CaLa2Au3 (P4/mmm, #123) / DFT (r2SCAN) / small-sphere absorption in water over the 400–700 nm range 37 μm²/μm³ / small-sphere absorption in water over the 700–1350 nm range 6.1 μm²/μm³
YbSi3 (I4/mmm, #139) / DFT (r2SCAN) / intensity reflection coefficient at 450 nm 59 % / intensity reflection coefficient at 550 nm 63 % / intensity reflection coefficient at 633 nm 63 % / intensity reflection coefficient at 650 nm 63 %
ThZrN2Te (P21/m, #11) / DFT (r2SCAN) / V/N 21.1 Å^3/atom
LaMg5Sn2 (Immm) / DFT (r2SCAN) / shear modulus 22.8 GPa / Young modulus 59.0 GPa / transverse contraction ratio 0.29 / density 4.01 g/cm3 / inverse volume compressibility 47.0 GPa / Ranganathan–Ostoja-Starzewski anisotropy index 3.5
Pd9GaSb2 (P4/mmm, #123) / DFT (r2SCAN) / average Bader volume of Pd 15.8 Å³ / average Bader volume of Ga 12.4 Å³ / average Bader volume of Sb 16.9 Å³
Ca3PdAg8 (R3m, #160) / DFT (r2SCAN) / average Bader volume of Ca 14.7 Å³ / average Bader volume of Pd 25.0 Å³ / average Bader volume of Ag 22.3 Å³
MgPt3(SO4)6 (R3, #146) / r2SCAN shifted to the HSE06 gap / n∞ 1.97 / clamped-ion dielectric permittivity ε(∞) 3.89 / refractive index n (λ = 589 nm) 2.27 / zero-frequency electronic birefringence Δn(0) 0.014 / refractive-index anisotropy at 589 nm 0.066 / photon energy at which the direct absorption coefficient reaches 1 μm⁻¹ 2.17 eV
NbON (niobium oxynitride) (P21/m, #11) / DFT (r2SCAN) / electron effective mass along [010] 0.49 m₀ / electron m* at 15° relative to [10−1] 0.55 m₀ / electron m* at 3° relative to [101] 1.3 m₀
C12H14N4O3 (P-1) / r2SCAN+rVV10 / calculated energy band gap 4.05 eV
Ag2MgGeS4 (Pmn21, #31) / DFT (r2SCAN) / mean Bader charge on silver atoms 0.44 e / mean Bader charge on magnesium atoms 1.68 e / mean Bader charge on germanium atoms 1.45 e / mean Bader charge on sulfur atoms -1.00 e
TiSbSe4 (C2/m, #12) / r2SCAN+rVV10 / occupied Se 4p band centre relative to EF -2.62 eV
CuSi2P3 (Cc, #9) / DFT (r2SCAN) / electron band mass 0.38 m₀
Hf3Ru3Ge2Si (P-62m, #189) / DFT (r2SCAN) / avg. Im ε_inter for λ from 800 to 2500 nm 18
NaLi2CrCl6 (C2/c, #15) / r2SCAN+U shifted to the HSE06 gap / refractive index at 589 nm for light polarized at 16° to a 1.76 / RI at 589 nm (along b) 1.77 / RI at 589 nm (24° from the c axis) 1.78
Ba2SnS3F2 (Pnma, #62) / DFT (r2SCAN) / shear modulus 23.2 GPa / Young modulus 59.1 GPa / transverse contraction ratio 0.27 / density 4.56 g/cm3 / inverse volume compressibility 42.7 GPa / Ranganathan–Ostoja-Starzewski anisotropy index 0.20
C10H9CuN2O8 (P-1) / r2SCAN+rVV10 / electron band mass 13.00 m₀
CaRhSn3 (I4mm, #107), 119Sn nuclear gamma resonance (NGR) spectrum / DFT (r2SCAN) / average Mössbauer isomer shift (IS) referenced to CaSnO3 or SnO2 2.12 mm/s
KPbYCl6 (P-31c, #163) / r2SCAN+rVV10 / effective hole mass parallel to the ab plane 13 m₀ / c-axis hole effective mass 15 m₀
Y4PdSi3 (Pmm2, #25) / DFT (r2SCAN) / average Bader volume of Y 16.8 Å³ / average Bader volume of Pd 29.4 Å³ / average Bader volume of Si 27.2 Å³
KAgMgF4 (I4mm) / DFT (r2SCAN) / energy above hull (E_hull) 58 meV/atom / cohesive energy 4.11 eV per atom / density 4.24 g/cm3
Hf2MoPd (P4/mmm, #123) / DFT (r2SCAN) / elastic modulus c11 259 GPa / elastic modulus c12 135 GPa / elastic modulus c13 108 GPa / elastic modulus c33 258 GPa / elastic modulus c44 54.5 GPa / elastic modulus c66 56.9 GPa
LaMnRuSi2 (I-4m2, #119) / DFT (r2SCAN) / bare Drude plasma energy 3.39 eV / minimum unscreened ħω_p over polarizations 3.13 eV / energy of the lowest plasmon mode 15.67 eV / opaque-surface solar absorptance α_sol 49 % / daylight transmittance of a 10 nm film 27 % / width of the hyperbolic region 0.00 eV
Rb4KTl3Cl8 (R-3m) / r2SCAN+rVV10 / Tl 6p orbital occupancy per atom 0.8 / Cl 3p orbital occupancy per atom 5.7 / occupied Cl 3p band centre relative to the VBM -1.38 eV
Ba2PuO3N (Immm) / DFT (r2SCAN) / energy offset ΔE to the next same-spin valence band 0.08 eV